the reaction Rh(hfac)(CO)2* → Rh(CO)2* + hfac* on Rh(111) precovered with 23.5 B per nm² (1.57 nm² cell, hfac: hexafluoroacetylacetonate) was studied in rev-vdW-DF2 (remark: the layer has a lower arrangement that the search missed; the saddle has no imaginary mode on a rigid slab; the surface itself rearranges; the search may have missed a lower arrangement of the layer; DFT didn't follow the whole path; an earlier saddle may be higher), where its Rh-O bond length in the transition state (breaking bond) equals 2.58 angstrom, its total net Bader charge of the adsorbed species in the TS geometry equals -3.00 e and its zero-point energy contribution to the forward activation barrier equals -0.02 eV.